First-principles data

Task: estimate the r2SCAN meta-GGA result for Tm3GaO6 (Cmc21).
Answer: effective mass of holes in the c direction 0.79 mₑ, mh* (∥ b) 9.9 mₑ and mh* (∥ a) 15 mₑ

Q: What does HSE06 hybrid DFT give for Ba3CeS7 (Imm2)?
A: The computed direct band gap is 2.12 eV, the computed band gap with SOC is 1.92 eV and the computed SOC-corrected minimum direct gap is 2.03 eV.

Task: estimate the r2SCAN meta-GGA result for LiAgS (Cmme).
Answer: mh* (∥ a) 0.36 mₑ, effective mass of holes in the c direction 0.66 mₑ and mh* (∥ b) 0.75 mₑ

Task: estimate the r²SCAN+rVV10 result for Fe2TiTe3 (P21/m).
Answer: electron occupation of the 3d subshell per iron atom 6.7, EF-referenced center of mass of the occupied Fe 3d partial DOS -2.94 eV, electron occupation of the 3d subshell per titanium atom 2.9, EF-referenced center of mass of the occupied Ti 3d partial DOS -1.98 eV, electron occupation of the 5s subshell per tellurium atom 1.8 and EF-referenced center of mass of the occupied Te 5s partial DOS -11.65 eV

Task: estimate the HSE06 hybrid DFT result for Cs2LaNpSe4 (P-3m1).
Answer: computed direct band gap 1.76 eV

Q: What does r2SCAN meta-GGA give for Ba2AgCuSe2F2 (P-4m2)?
A: The electron effective mass for density of states calculations is 0.34 mₑ, the 300 K effective density of conduction-band states NC is 5e+18 per cm³, the energy separation between the two lowest conduction bands is 0.60 eV, the hole effective mass mh* is 1.1 mₑ, the density of states effective mass of holes is 3.5 mₑ and the Nv at 300 K is 1.6e+20 per cm³.

Task: estimate the r²SCAN with spin–orbit coupling result for C14H14O2Se (P-1).
Answer: Eg (r2SCAN+SOC) 2.82 eV

Task: estimate the r²SCAN+U result for CuTaO3F (P-1).
Answer: electron occupation of the 2p subshell per fluorine atom 5.6 and mean energy of the filled fluorine 2p states measured from the valence band edge -3.65 eV

Q: What does HSE06 hybrid DFT give for RbCoScCl6 (C2)?
A: The computed direct band gap is 4.61 eV.

Task: estimate the r²SCAN shifted to the HSE06 gap result for Rb2SiP4O13 (P-1).
Answer: direct optical absorption onset E_onset at 1 μm⁻¹ 8.12 eV, computed absorption onset relative to the band gap 0.80 eV, direct optical absorption onset E_onset at 10 μm⁻¹ 9.31 eV, direct-transition absorption coefficient α(589 nm) 0.00 per μm and ideal PCE at 0.5 μm absorber thickness (direct transitions only) 0.0 %

Q: What does r²SCAN+rVV10 give for Rb3TlS3 (C2/m)?
A: The electric field gradient Vzz at Tl is 27.3 ×10²¹ V/m² and the electric field gradient asymmetry η at the thallium nucleus is 0.59.

Task: estimate the r2SCAN meta-GGA result for CePN3 (Cmcm).
Answer: electron effective mass for density of states calculations 12 mₑ, 300 K effective density of conduction-band states NC 1e+21 per cm³, energy separation between the two lowest conduction bands 0.00 eV, hole effective mass mh* 1.8 mₑ, density of states effective mass of holes 2.4 mₑ and Nv at 300 K 9.2e+19 per cm³

Q: What does r2SCAN meta-GGA give for LaSc2Pd4Al (R-3m)?
A: The electron occupation of the 4d subshell per palladium atom is 9.3, the EF-referenced center of mass of the occupied Pd 4d partial DOS is -3.60 eV, the electron occupation of the 3p subshell per aluminum atom is 2.4 and the EF-referenced center of mass of the occupied Al 3p partial DOS is -3.39 eV.

Task: estimate the r²SCAN+rVV10 result for C8H12BrN3O3S (P21).
Answer: mean atoms-in-molecules (AIM) charge on C 0.67 e, mean atoms-in-molecules (AIM) charge on H 0.24 e, mean atoms-in-molecules (AIM) charge on O -1.18 e, mean atoms-in-molecules (AIM) charge on N -1.31 e, mean atoms-in-molecules (AIM) charge on S 0.02 e and mean atoms-in-molecules (AIM) charge on Br -0.74 e

Task: estimate the r2SCAN meta-GGA result for Mg3In2Bi (P4/mmm).
Answer: electronic DOS at the Fermi energy 0.39 per eV per atom

Q: What does r2SCAN meta-GGA give for ScMgZnAl (F-43m)?
A: The position of the reflectivity dip is 620 nm and the reflectivity at the bottom of the spectral dip is 46 %.

Q: What does r2SCAN meta-GGA give for Sr2Nb2O7 (strontium pyroniobate) (Cmcm)?
A: The conduction-band effective mass along a is 0.43 mₑ, the electron effective mass me* along the c direction is 1.3 mₑ and the electron effective mass along b is 1.9 mₑ.

Q: What does r²SCAN+rVV10 give for Nb7S12 (C2/m)?
A: The G-modulus is 32.5 GPa, the Young's modulus is 83.7 GPa, the Poisson ratio (ν) is 0.29, the ρ_calc is 4.80 g/cm^3, the bulk modulus is 59.4 GPa and the universal anisotropy index A^U is 6.0.

Task: estimate the r2SCAN meta-GGA result for YTiIr2Ga (I-4m2).
Answer: electric field gradient Vzz at Y 9.13 ×10²¹ V/m², electric field gradient asymmetry η at the yttrium nucleus 0.00, electric field gradient Vzz at Ti 0.44 ×10²¹ V/m², electric field gradient asymmetry η at the titanium nucleus 0.00, Ti quadrupolar coupling constant CQ (absolute value) 2.64 MHz and maximum titanium nuclear quadrupole resonance (NQR) frequency 0.566 MHz

Task: estimate the r2SCAN meta-GGA result for La6O5N (C2/m).
Answer: mean atoms-in-molecules (AIM) charge on La 1.55 e, mean atoms-in-molecules (AIM) charge on O -1.48 e and mean atoms-in-molecules (AIM) charge on N -1.89 e

Task: estimate the r²SCAN+U result for LiCuSbO4 (Imma).
Answer: Cu quadrupolar coupling constant CQ (absolute value) 80.3 MHz, maximum copper nuclear quadrupole resonance (NQR) frequency 40.2 MHz, electric field gradient Vzz at Sb 10.0 ×10²¹ V/m², electric field gradient asymmetry η at the antimony nucleus 0.57, Sb quadrupolar coupling constant CQ (absolute value) 132 MHz and maximum antimony nuclear quadrupole resonance (NQR) frequency 37.4 MHz

Q: What does r2SCAN meta-GGA give for HfNiAl3 (Pnma)?
A: The density of states at the Fermi energy including spin-orbit interaction is 0.36 per eV per atom and the E_coh (SOC) is 4.80 eV atom⁻¹.

Task: estimate the r²SCAN shifted to the HSE06 gap with spin–orbit coupling result for K2BiF5 (potassium pentafluorobismuthate(III)) (Pnma).
Answer: direct optical absorption onset E_onset at 1 μm⁻¹ 5.62 eV, computed absorption onset relative to the band gap 0.11 eV, direct optical absorption onset E_onset at 10 μm⁻¹ 5.80 eV, direct-transition absorption coefficient α(589 nm) 0.00 per μm and ideal PCE at 0.5 μm absorber thickness (direct transitions only) 0.0 %

Q: What does r²SCAN+rVV10 give for NpS2Cl2 (C2/m)?
A: The bulk modulus K is 20 GPa.